Relaxed structures from a DFT study of a Si dangling bond (backed by two Si and one Ge) near the interface of SiO2 on Si0.5Ge0.5(001) strained to Si

They can include metastable forms and reference structures, such as a clean host or a free molecule. Learned potentials proposed many of the starting structures, and made any amorphous part.

A reaction's end (Ge44H9NO69Si89), relaxed in r2SCAN:
212
Lattice="10.8886 0 0 0 10.8886 0 0.5626 0.159 30.5215" pbc="T T T"
O 2.795 8.197 0.188
O 8.325 2.684 0.301
Si 1.638 7.108 0.635
Si 4.398 4.17 0.669
Si 3.86 9.362 0.684
Si 1.326 1.302 0.806
Si 7.226 1.563 0.821
Si 7.479 7.385 0.806
Si 9.133 9.136 0.832
Si 9.385 3.808 0.886
Si 2.771 5.412 1.889
Ge 0.111 8.241 2.047
Ge 5.576 8.261 1.963
Ge 5.68 2.819 2.118
Si 8.264 5.52 2.051
Si 2.77 10.898 2.103
Ge 0.046 2.665 2.23
Si 8.239 10.85 2.174
Ge 4.166 6.787 3.336
Ge 4.188 1.406 3.433
Si 1.501 4.105 3.431
Si 6.977 4.184 3.534
Ge 9.67 6.799 3.49
Si 1.446 9.57 3.511
Si 6.838 9.565 3.525
Ge 9.576 1.289 3.618
Si 2.842 2.783 4.838
Si 2.841 8.185 4.795
Si 8.259 8.203 4.842
Si 8.277 2.784 4.913
Ge 0.139 5.404 4.9
Ge 5.504 5.456 4.878
Ge 5.5 10.905 4.927
Ge 0.093 10.828 4.991
Ge 1.508 1.397 6.275
Ge 6.925 1.404 6.301
Si 4.148 4.099 6.283
Si 9.629 4.077 6.309
Ge 1.531 6.825 6.263
Ge 6.929 6.835 6.271
Si 4.119 9.518 6.27
Si 9.561 9.494 6.323
Ge 11.006 2.748 7.717
Ge 5.536 2.78 7.699
Si 2.825 5.428 7.692
Si 8.257 5.416 7.663
Ge 5.535 8.219 7.686
Ge 10.992 8.175 7.684
Si 2.797 10.86 7.672
Si 8.244 10.871 7.697
Ge 9.594 1.349 9.113
Ge 4.138 1.362 9.06
Si 1.505 4.085 9.103
Si 6.941 4.097 9.098
Ge 4.163 6.809 9.106
Ge 9.605 6.771 9.075
Si 1.466 9.532 9.087
Si 6.905 9.552 9.104
Si 8.256 8.169 10.441
Si 2.842 2.743 10.492
Si 8.258 2.753 10.509
Ge 5.559 5.413 10.513
Ge 10.984 5.382 10.495
Si 2.807 8.208 10.489
Ge 10.98 10.839 10.521
Ge 5.506 10.893 10.493
Ge 1.516 1.352 11.896
Ge 6.873 1.4 11.915
Si 4.18 4.065 11.91
Si 9.615 4.06 11.919
Ge 1.494 6.777 11.88
Ge 6.963 6.807 11.907
Si 9.555 9.477 11.863
Si 4.122 9.567 11.892
Ge 5.534 8.233 13.229
Si 8.178 10.802 13.216
Ge 11.015 2.717 13.3
Si 2.86 5.407 13.286
Si 8.293 5.402 13.323
Ge 10.916 8.106 13.251
Ge 5.517 2.781 13.415
Si 2.817 10.877 13.36
Ge 9.56 1.24 14.554
Si 1.416 9.43 14.595
Si 1.541 4.064 14.678
Ge 4.213 6.842 14.654
Si 6.865 9.524 14.694
Si 6.976 4.131 14.781
Ge 9.599 6.759 14.792
Ge 4.128 1.372 14.858
Si 10.891 10.699 15.902
Si 8.321 2.643 16.021
Si 2.758 8.155 16.012
Ge 11.082 5.363 16.128
Ge 5.757 5.692 16.136
Si 8.213 8.215 16.094
Si 2.973 2.977 16.232
Ge 5.564 10.85 16.21
O 1.048 0.835 16.638
Si 10.048 3.576 17.283
Si 7.261 1.119 17.449
Si 4.18 4.576 17.372
Si 1.785 6.557 17.425
Si 3.941 9.569 17.423
Si 9.389 9.717 17.391
O 2.264 2.636 17.728
Si 0.775 1.975 17.757
Ge 6.888 7.155 17.77
O 3.025 5.611 17.938
O 8.369 10.894 17.942
H 3.032 10.528 18.11
O 4.951 3.912 18.641
H 9.672 3.962 18.654
O 9.95 8.919 18.713
O 6.719 1.92 18.761
O 1.073 7.177 18.752
Si 5.316 8.517 18.951
O 11.211 1.214 19.109
O 7.509 4.39 19.318
Si 6.265 3.343 19.382
O 9.55 6.361 19.445
Si 10.584 7.622 19.461
Si 7.966 5.945 19.568
O 5.938 9.809 19.779
O 4.755 7.493 20.116
Si 10.897 1.222 20.689
O 5.814 3.094 20.899
O 9.3 1.177 21.022
O 10.972 8.085 20.963
O 7.626 6.206 21.134
O 4.598 0.771 21.267
O 0.639 2.577 21.276
Si 5.613 10.404 21.259
O 0.643 10.735 21.287
O 3.228 2.971 21.525
Si 4.677 2.319 21.746
Si 4.573 7.657 21.726
Si 10.848 9.396 21.903
O 6.987 10.95 21.89
O 1.574 4.964 21.982
Si 8.555 0.251 22.139
Si 1.771 3.342 22.13
O 3.042 7.267 22.086
O 4.922 9.199 22.104
O 9.265 9.683 22.116
Si 7.017 5.995 22.616
O 5.557 6.689 22.565
Si 2.315 6.073 22.902
O 6.92 4.449 23.094
O 5.153 2.463 23.29
O 0.661 9.122 23.323
O 8.768 0.927 23.585
O 1.566 2.824 23.645
O 3.468 5.259 23.69
O 7.969 6.737 23.682
O 1.302 6.687 24.004
Si 6.166 3.429 24.11
H 2.028 3.259 24.369
Si 0.616 8.051 24.524
Si 8.098 1.169 25.032
O 7.181 2.499 24.953
O 9.985 7.757 24.965
Si 8.56 7.015 25.149
O 5.345 4.317 25.187
Si 3.97 5.156 25.215
O 7.267 10.74 25.481
O 4.187 6.618 25.846
O 1.329 8.682 25.813
O 2.775 4.294 25.912
O 8.791 5.62 25.967
O 7.595 7.965 25.998
O 9.339 1.472 26.053
O 5.472 8.969 26.381
H 9.64 9.302 26.369
H 2.846 10.616 26.418
Si 7.087 9.478 26.546
O 0.778 2.74 26.702
Si 4.619 7.737 26.959
Si 2.172 9.44 26.973
N 8.995 9.619 27.086
Si 10.189 2.254 27.182
Si 2.051 3.619 27.183
H 9.213 10.58 27.323
Si 8.978 5.155 27.506
O 9.37 3.582 27.615
O 3.239 8.366 27.562
O 3.12 2.657 27.911
H 9.166 9.066 27.922
O 5.28 4.215 27.955
O 5.411 6.893 28.115
O 1.126 9.939 28.12
O 6.84 10.152 28.064
O 1.62 4.804 28.182
O 10.175 6.055 28.181
O 5.396 1.506 28.27
O 7.608 5.4 28.319
O 10.395 1.164 28.384
Si 4.587 2.869 28.556
Si 6.03 5.497 28.636
Si 6.092 0.262 29.056
Si 0.545 5.574 29.101
Si 11.101 10.789 29.144
O 1.333 6.782 29.835
O 9.976 9.788 29.779
H 7.78 7.305 29.888
O 4.968 10.329 29.896
O 7.176 0.94 30.055
O 4.464 3.157 30.147
O 10.841 4.526 30.168
O 5.803 5.396 30.251
O 1.036 0.395 30.42
H 2.489 2.397 30.381

A reaction's end (Ge44H9NO69Si89), relaxed in r2SCAN:
212
Lattice="10.8886 0 0 0 10.8886 0 0.5626 0.159 30.5215" pbc="T T T"
O 2.848 8.174 0.164
O 8.335 2.676 0.27
Si 4.386 4.144 0.623
Si 1.69 7.066 0.575
Si 1.273 1.277 0.72
Si 3.892 9.351 0.678
Si 7.262 1.542 0.807
Si 9.37 3.824 0.857
Si 7.374 7.489 0.864
Si 9.103 9.168 0.889
Si 2.794 5.404 1.884
Si 2.76 0.028 2.025
Si 8.207 5.534 1.994
Ge 0.12 8.212 1.975
Ge 5.675 2.796 2.065
Ge 5.526 8.293 2.085
Ge 0.046 2.673 2.184
Si 8.248 10.884 2.221
Ge 4.18 1.398 3.396
Si 1.501 4.101 3.405
Ge 4.147 6.767 3.376
Ge 9.652 6.795 3.433
Si 1.457 9.551 3.443
Si 6.972 4.169 3.492
Ge 9.604 1.32 3.625
Si 6.839 9.604 3.571
Si 2.845 2.781 4.813
Si 2.824 8.188 4.791
Si 8.272 8.206 4.828
Ge 5.483 0.045 4.942
Si 8.277 2.798 4.902
Ge 0.123 5.408 4.863
Ge 5.519 5.435 4.871
Ge 0.118 10.813 4.953
Ge 1.508 6.829 6.246
Ge 1.518 1.388 6.253
Ge 6.923 1.428 6.3
Si 4.148 4.094 6.273
Si 9.628 4.09 6.296
Ge 6.939 6.833 6.254
Si 4.111 9.52 6.263
Si 9.574 9.501 6.304
Ge 11.01 2.748 7.692
Ge 5.538 2.795 7.705
Si 2.819 5.436 7.67
Si 8.264 5.425 7.659
Ge 5.539 8.22 7.666
Ge 10.991 8.184 7.681
Si 2.799 10.864 7.669
Si 8.249 10.88 7.677
Ge 4.142 1.366 9.056
Ge 9.597 1.358 9.098
Si 1.507 4.087 9.084
Si 6.946 4.112 9.099
Ge 4.162 6.815 9.09
Ge 9.608 6.78 9.073
Si 1.469 9.538 9.085
Si 6.91 9.557 9.085
Si 8.258 8.18 10.432
Si 2.846 2.753 10.481
Si 8.266 2.763 10.504
Ge 5.561 5.43 10.509
Ge 10.993 5.387 10.486
Si 2.816 8.216 10.483
Ge 5.514 10.897 10.483
Ge 10.982 10.851 10.514
Ge 1.521 1.364 11.889
Ge 6.878 1.408 11.907
Si 4.183 4.075 11.902
Si 9.625 4.071 11.917
Ge 1.503 6.783 11.875
Ge 6.966 6.823 11.905
Si 9.555 9.487 11.854
Si 4.132 9.576 11.89
Ge 10.919 8.115 13.239
Ge 5.547 8.251 13.236
Si 8.178 10.809 13.21
Ge 11.028 2.73 13.3
Si 2.87 5.416 13.287
Si 8.302 5.418 13.319
Ge 5.524 2.795 13.406
Si 2.825 10.891 13.354
Ge 9.564 1.248 14.54
Si 1.419 9.44 14.582
Si 1.554 4.076 14.685
Ge 4.232 6.849 14.655
Si 6.877 9.541 14.709
Si 6.985 4.145 14.776
Ge 9.607 6.776 14.794
Ge 4.138 1.392 14.855
Si 10.899 10.717 15.891
Si 8.336 2.655 16.007
Si 2.762 8.163 15.993
Ge 11.089 5.378 16.128
Ge 5.782 5.707 16.148
Si 8.235 8.236 16.113
Si 2.99 2.993 16.244
Ge 5.576 10.881 16.217
O 1.056 0.887 16.581
Si 10.049 3.595 17.286
Si 4.2 4.597 17.385
Si 1.796 6.574 17.42
Si 3.936 9.587 17.392
Si 9.409 9.749 17.408
Si 7.278 1.156 17.459
Si 0.781 1.987 17.74
O 2.271 2.646 17.737
Ge 6.918 7.17 17.8
O 3.036 5.631 17.937
O 8.379 10.922 17.951
H 3.024 10.533 18.095
H 9.633 3.981 18.646
O 4.981 3.962 18.666
O 1.085 7.204 18.742
O 9.966 8.954 18.736
O 6.771 1.992 18.768
Si 5.304 8.528 18.91
O 11.213 1.162 19.057
Si 6.289 3.394 19.418
O 7.518 4.463 19.441
O 9.572 6.4 19.492
Si 10.612 7.656 19.477
Si 7.989 6.013 19.677
O 5.905 9.825 19.744
O 4.738 7.497 20.065
Si 10.921 1.199 20.642
O 5.822 3.11 20.924
O 9.327 1.137 20.988
O 11.028 8.11 20.974
O 0.663 2.574 21.178
Si 5.623 10.381 21.244
O 4.643 0.771 21.312
O 7.725 6.303 21.268
O 0.701 10.748 21.279
O 3.243 2.938 21.583
Si 4.547 7.642 21.673
Si 4.709 2.321 21.782
O 7.034 10.851 21.847
O 1.569 4.946 21.908
Si 10.931 9.412 21.927
O 3.022 7.246 22.028
Si 8.585 0.227 22.119
Si 1.755 3.326 22.091
O 4.918 9.174 22.076
O 9.352 9.692 22.183
O 5.502 6.643 22.503
Si 7.002 6.086 22.708
Si 2.312 6.041 22.84
O 6.988 4.531 23.185
O 5.234 2.479 23.309
O 0.788 9.132 23.325
O 8.709 0.973 23.537
O 1.452 2.826 23.595
O 3.453 5.194 23.619
O 7.695 6.96 23.886
O 1.326 6.651 23.959
Si 6.214 3.467 24.147
H 1.895 3.242 24.342
Si 0.663 8.024 24.492
O 10.012 7.724 24.795
Si 8.106 1.178 25.011
O 7.223 2.538 25.007
O 5.32 4.321 25.194
Si 3.906 5.088 25.157
Si 8.576 7.179 25.224
O 7.21 10.763 25.433
O 2.721 4.206 25.839
O 4.036 6.562 25.792
O 1.365 8.563 25.827
O 9.378 1.354 25.994
O 8.714 5.751 25.992
O 7.949 8.311 26.219
O 5.434 8.813 26.217
Si 6.884 9.523 26.432
H 2.768 10.567 26.483
O 0.844 2.561 26.682
Si 4.558 7.616 26.904
Si 2.126 9.359 27.011
Si 10.217 2.138 27.123
Si 2.114 3.454 27.135
O 9.421 3.517 27.433
Si 9.057 5.099 27.438
O 3.27 8.336 27.585
O 3.28 2.537 27.76
O 6.934 10.133 27.943
O 5.431 4.138 27.954
O 10.377 5.903 27.989
O 5.46 6.772 27.959
O 1.734 4.565 28.231
O 1.05 9.8 28.15
O 5.5 1.448 28.308
O 10.365 1.098 28.363
O 7.739 5.278 28.352
Si 4.678 2.821 28.523
Si 6.154 5.456 28.628
Si 6.215 0.198 29.043
Si 0.665 5.457 29.035
H 8.11 7.964 29.039
Si 11.013 10.706 29.128
H 6.567 8.157 29.554
O 1.53 6.647 29.726
H 10.053 7.368 29.651
N 7.432 7.671 29.73
O 9.871 9.763 29.805
O 5.133 10.181 29.855
O 7.307 0.832 30.044
O 4.422 3.143 30.095
O 10.826 4.54 30.136
H 2.406 2.345 30.245
O 5.8 5.372 30.22
H 9.943 7.003 30.289
O 0.98 0.327 30.393

A reaction's end (Ge44H9NO69Si89), relaxed in r2SCAN:
212
Lattice="10.8886 0 0 0 10.8886 0 0.5626 0.159 30.5215" pbc="T T T"
O 2.837 8.145 0.136
O 8.329 2.632 0.257
H 2.249 2.627 0.529
Si 4.428 4.103 0.561
Si 1.685 7.043 0.587
Si 3.915 9.308 0.621
Si 1.457 1.433 0.821
Si 7.269 1.48 0.792
Si 9.369 3.774 0.846
Si 7.524 7.437 0.772
Si 9.253 9.19 0.853
Si 2.803 5.337 1.828
Ge 5.69 2.755 2.043
Si 8.257 5.512 1.987
Ge 0.156 8.154 2.031
Ge 5.6 8.229 1.966
Si 2.777 10.836 2.037
Ge 10.871 2.606 2.218
Si 8.239 10.8 2.219
Ge 4.172 6.735 3.296
Ge 4.189 1.358 3.379
Si 1.492 4.054 3.375
Si 6.978 4.145 3.466
Ge 9.669 6.749 3.459
Si 1.473 9.515 3.471
Si 6.822 9.532 3.544
Ge 9.553 1.255 3.642
Si 2.846 2.745 4.787
Ge 5.515 5.411 4.834
Si 2.858 8.14 4.766
Si 8.27 8.166 4.821
Si 8.264 2.771 4.897
Ge 0.149 5.362 4.864
Ge 5.49 10.889 4.917
Ge 0.115 10.784 4.955
Ge 1.521 1.362 6.239
Si 4.151 4.063 6.241
Ge 1.534 6.793 6.23
Ge 6.936 6.792 6.237
Si 4.121 9.483 6.247
Ge 6.92 1.388 6.285
Si 9.634 4.052 6.283
Si 9.576 9.462 6.293
Si 8.268 5.391 7.639
Si 2.803 10.83 7.646
Ge 11.016 2.717 7.68
Ge 5.535 2.762 7.68
Si 2.834 5.399 7.655
Ge 11.003 8.147 7.658
Ge 5.548 8.188 7.651
Si 8.255 10.849 7.662
Ge 4.141 1.337 9.033
Ge 9.613 6.749 9.049
Ge 9.603 1.327 9.082
Si 1.513 4.059 9.067
Si 6.947 4.078 9.074
Ge 4.17 6.785 9.072
Si 1.473 9.509 9.063
Si 6.916 9.528 9.067
Si 8.266 8.153 10.41
Si 2.849 2.724 10.461
Si 8.271 2.736 10.481
Ge 5.569 5.401 10.487
Ge 10.998 5.361 10.464
Si 2.822 8.189 10.46
Ge 10.99 10.822 10.494
Ge 5.519 10.873 10.459
Ge 1.506 6.76 11.85
Si 9.561 9.463 11.832
Ge 1.525 1.339 11.869
Ge 6.882 1.384 11.882
Si 9.628 4.047 11.893
Si 4.188 4.051 11.877
Ge 6.973 6.798 11.881
Si 4.135 9.553 11.865
Ge 10.925 8.094 13.215
Ge 5.553 8.23 13.208
Si 8.186 10.79 13.184
Ge 11.031 2.709 13.277
Si 2.874 5.394 13.258
Si 8.309 5.396 13.296
Si 2.831 10.869 13.331
Ge 5.531 2.774 13.38
Ge 9.567 1.23 14.518
Ge 4.233 6.832 14.623
Si 1.421 9.422 14.557
Si 1.555 4.061 14.657
Si 6.881 9.524 14.678
Ge 4.143 1.374 14.826
Si 6.989 4.126 14.75
Ge 9.612 6.758 14.767
Si 10.906 10.702 15.868
Si 8.339 2.639 15.984
Si 2.764 8.145 15.963
Ge 11.095 5.365 16.104
Ge 5.785 5.694 16.114
Si 8.243 8.225 16.078
Si 2.997 2.981 16.208
Ge 5.582 10.866 16.187
O 1.065 0.866 16.563
Si 10.056 3.58 17.256
Si 4.204 4.585 17.35
Si 7.281 1.139 17.434
Si 1.801 6.561 17.398
Si 3.938 9.574 17.356
Si 9.414 9.735 17.38
Si 0.793 1.98 17.709
O 2.283 2.637 17.703
Ge 6.919 7.164 17.755
O 3.042 5.615 17.911
O 8.383 10.906 17.926
H 3.027 10.519 18.061
O 4.985 3.941 18.625
H 9.651 3.961 18.622
O 6.772 1.971 18.745
O 1.096 7.195 18.723
O 9.975 8.944 18.709
Si 5.308 8.523 18.873
O 11.231 1.178 19.04
Si 6.296 3.383 19.378
O 7.527 4.448 19.383
O 9.581 6.389 19.453
Si 10.62 7.647 19.451
Si 7.994 6.002 19.61
O 5.9 9.828 19.701
O 4.743 7.496 20.033
Si 10.929 1.209 20.621
O 5.827 3.12 20.888
O 9.332 1.142 20.953
O 11.027 8.107 20.95
O 0.664 2.578 21.181
O 7.704 6.306 21.19
Si 5.619 10.393 21.198
O 0.705 10.75 21.247
O 4.643 0.786 21.27
O 3.246 2.961 21.552
Si 4.547 7.655 21.637
Si 4.709 2.334 21.744
O 7.034 10.852 21.798
O 1.559 4.959 21.917
Si 10.934 9.418 21.896
O 3.021 7.258 21.991
O 4.908 9.191 22.033
Si 8.583 0.232 22.077
Si 1.761 3.339 22.083
O 9.355 9.699 22.155
O 5.511 6.671 22.476
Si 7.007 6.091 22.637
Si 2.315 6.066 22.825
O 6.982 4.539 23.114
O 5.233 2.49 23.273
O 0.798 9.155 23.295
O 8.694 0.983 23.492
O 1.486 2.832 23.591
O 3.467 5.229 23.596
O 7.755 6.945 23.791
O 1.358 6.694 23.962
Si 6.214 3.489 24.093
H 1.904 3.276 24.334
Si 0.681 8.066 24.479
O 10.033 7.756 24.78
Si 8.114 1.223 24.968
O 7.237 2.584 24.958
O 5.334 4.351 25.144
Si 3.933 5.139 25.13
Si 8.583 7.205 25.148
O 7.205 10.835 25.433
O 2.74 4.303 25.844
O 4.097 6.609 25.765
O 1.355 8.631 25.823
O 9.411 1.42 25.915
O 8.721 5.807 25.971
O 7.89 8.346 26.069
O 5.405 8.886 26.206
Si 6.872 9.564 26.386
H 2.894 10.571 26.365
O 0.825 2.721 26.643
Si 4.577 7.662 26.896
Si 2.192 9.429 26.959
Si 10.21 2.231 27.055
Si 2.132 3.541 27.132
O 9.325 3.552 27.381
Si 9.038 5.142 27.415
O 3.271 8.354 27.565
O 3.292 2.575 27.701
O 5.47 4.132 27.847
O 6.968 10.101 27.927
O 10.373 5.871 28.008
O 5.488 6.822 27.957
H 10.299 8.327 28.059
O 1.169 9.971 28.102
O 5.528 1.413 28.182
H 8.797 7.721 28.213
O 10.389 1.197 28.281
O 1.788 4.625 28.271
O 7.732 5.419 28.337
Si 4.725 2.796 28.416
H 9.044 9.292 28.453
Si 6.127 5.448 28.558
N 9.451 8.378 28.608
Si 6.205 0.179 28.994
Si 0.649 5.452 29.064
Si 11.328 11.039 29.091
O 1.401 6.694 29.779
O 5.091 10.199 29.797
O 1.57 0.98 29.884
H 7.594 7.305 29.939
O 7.285 0.81 30.01
O 4.569 3.09 29.995
O 10.838 4.47 30.124
O 10.382 10.288 30.143
O 5.803 5.368 30.152

A reaction's end (Ge44H9NO69Si89), relaxed in r2SCAN:
212
Lattice="10.8886 0 0 0 10.8886 0 0.5626 0.159 30.5215" pbc="T T T"
O 2.86 8.181 0.141
O 8.348 2.684 0.246
Si 4.399 4.152 0.6
Si 1.702 7.074 0.552
Si 1.286 1.285 0.698
Si 3.905 9.359 0.655
Si 7.275 1.549 0.784
Si 9.384 3.832 0.833
Si 7.387 7.497 0.841
Si 9.117 9.176 0.867
Si 2.807 5.412 1.861
Si 2.772 0.036 2.003
Ge 5.688 2.804 2.042
Si 8.221 5.541 1.97
Ge 0.133 8.221 1.953
Ge 5.539 8.301 2.062
Ge 0.059 2.68 2.161
Si 8.261 10.892 2.198
Ge 4.193 1.406 3.372
Si 1.513 4.109 3.382
Ge 4.159 6.775 3.353
Ge 9.665 6.802 3.409
Si 1.47 9.559 3.42
Si 6.986 4.177 3.468
Si 6.852 9.612 3.547
Ge 9.617 1.328 3.603
Si 2.858 2.789 4.79
Ge 0.135 5.416 4.84
Ge 5.532 5.443 4.848
Si 2.837 8.196 4.768
Si 8.285 8.213 4.805
Ge 5.496 0.054 4.919
Si 8.29 2.807 4.879
Ge 0.131 10.822 4.931
Ge 1.531 1.396 6.23
Si 4.161 4.102 6.249
Ge 1.52 6.837 6.223
Ge 6.952 6.841 6.23
Si 4.124 9.528 6.24
Ge 6.935 1.436 6.277
Si 9.641 4.098 6.273
Si 9.587 9.509 6.281
Si 2.832 5.444 7.647
Si 8.277 5.433 7.636
Ge 5.552 8.227 7.643
Si 2.812 10.872 7.646
Ge 5.551 2.803 7.682
Ge 11.023 2.756 7.669
Ge 11.003 8.192 7.658
Si 8.262 10.888 7.654
Ge 4.155 1.374 9.033
Ge 9.61 1.366 9.075
Si 1.52 4.095 9.061
Si 6.958 4.12 9.076
Ge 4.175 6.823 9.066
Ge 9.621 6.788 9.05
Si 1.482 9.546 9.061
Si 6.923 9.565 9.061
Si 8.27 8.188 10.409
Si 2.859 2.761 10.458
Si 8.279 2.771 10.481
Ge 5.574 5.438 10.486
Ge 11.006 5.395 10.463
Si 2.829 8.224 10.46
Ge 5.527 10.905 10.46
Ge 10.995 10.859 10.491
Si 9.568 9.495 11.831
Ge 1.534 1.372 11.866
Ge 6.891 1.415 11.884
Si 4.196 4.083 11.879
Si 9.638 4.079 11.894
Ge 1.516 6.791 11.852
Ge 6.979 6.831 11.882
Si 4.145 9.584 11.867
Ge 10.932 8.123 13.216
Ge 5.56 8.259 13.213
Si 8.191 10.817 13.187
Ge 11.041 2.738 13.277
Si 2.883 5.424 13.264
Si 8.315 5.426 13.296
Si 2.838 10.899 13.331
Ge 5.537 2.803 13.383
Ge 9.577 1.256 14.517
Ge 4.245 6.857 14.632
Si 1.432 9.448 14.559
Si 1.567 4.084 14.662
Si 6.89 9.549 14.686
Ge 4.151 1.4 14.832
Si 6.998 4.153 14.752
Ge 9.62 6.784 14.771
Si 10.912 10.725 15.868
Si 8.349 2.663 15.983
Si 2.775 8.171 15.969
Ge 11.102 5.386 16.105
Ge 5.795 5.714 16.125
Si 8.248 8.244 16.09
Si 3.003 3.001 16.222
Ge 5.589 10.889 16.194
O 1.069 0.895 16.558
Si 10.062 3.603 17.263
Si 7.291 1.164 17.436
Si 4.213 4.605 17.363
Si 1.809 6.582 17.397
Si 3.949 9.595 17.368
Si 9.422 9.757 17.385
Si 0.793 1.995 17.717
O 2.284 2.654 17.714
Ge 6.931 7.178 17.777
O 3.049 5.639 17.914
O 8.392 10.93 17.928
H 3.037 10.542 18.071
O 4.994 3.97 18.644
H 9.645 3.989 18.623
O 6.784 2 18.744
O 1.098 7.212 18.72
O 9.979 8.962 18.713
Si 5.317 8.536 18.887
O 11.226 1.169 19.033
Si 6.302 3.402 19.395
O 7.531 4.471 19.419
O 9.585 6.408 19.469
Si 10.625 7.664 19.454
Si 8.002 6.021 19.654
O 5.917 9.833 19.721
O 4.75 7.505 20.042
Si 10.933 1.207 20.619
O 5.835 3.117 20.9
O 9.34 1.145 20.965
O 11.041 8.117 20.951
O 0.676 2.582 21.154
O 7.739 6.312 21.245
Si 5.636 10.389 21.222
O 4.656 0.778 21.291
O 0.714 10.756 21.256
O 3.256 2.945 21.56
Si 4.56 7.649 21.649
Si 4.722 2.328 21.76
O 7.047 10.859 21.824
O 1.583 4.953 21.884
Si 10.944 9.42 21.904
O 3.034 7.254 22.005
Si 8.598 0.235 22.096
Si 1.768 3.334 22.068
O 4.932 9.18 22.053
O 9.366 9.7 22.161
O 5.515 6.649 22.478
Si 7.015 6.094 22.684
Si 2.324 6.049 22.816
O 7.002 4.538 23.161
O 5.247 2.488 23.286
O 0.801 9.14 23.302
O 8.722 0.981 23.514
O 1.464 2.833 23.572
O 3.466 5.202 23.596
O 1.338 6.659 23.936
O 7.705 6.968 23.864
Si 6.228 3.475 24.123
H 1.91 3.248 24.318
Si 0.675 8.031 24.468
O 10.024 7.732 24.77
Si 8.118 1.185 24.988
O 7.236 2.547 24.984
Si 3.919 5.095 25.133
O 5.334 4.33 25.17
Si 8.588 7.187 25.2
O 7.223 10.771 25.409
O 2.736 4.21 25.814
O 4.046 6.569 25.771
O 1.377 8.569 25.804
O 9.39 1.361 25.971
O 8.727 5.759 25.969
O 7.962 8.32 26.196
O 5.446 8.819 26.192
Si 6.896 9.531 26.408
H 2.779 10.574 26.457
O 0.856 2.569 26.66
Si 4.57 7.624 26.881
Si 2.138 9.366 26.987
Si 10.229 2.146 27.101
Si 2.127 3.462 27.111
O 9.432 3.525 27.41
Si 9.069 5.107 27.415
O 3.283 8.345 27.562
O 3.29 2.543 27.739
O 5.441 4.146 27.93
O 5.472 6.78 27.936
O 6.945 10.141 27.919
O 10.389 5.912 27.967
O 1.062 9.808 28.126
O 1.747 4.576 28.204
O 10.377 1.106 28.341
O 5.513 1.456 28.285
O 7.75 5.286 28.328
Si 4.689 2.828 28.5
Si 6.165 5.463 28.603
Si 6.227 0.206 29.02
Si 0.678 5.464 29.012
H 8.122 7.983 29.016
Si 11.025 10.714 29.105
H 6.576 8.16 29.531
H 10.053 7.364 29.627
O 1.541 6.654 29.704
N 7.447 7.684 29.708
O 9.885 9.77 29.783
O 5.144 10.19 29.832
O 7.319 0.839 30.02
O 4.435 3.151 30.073
O 10.841 4.544 30.111
H 2.419 2.353 30.223
O 5.812 5.38 30.196
H 9.965 7.015 30.278
O 0.994 0.335 30.369
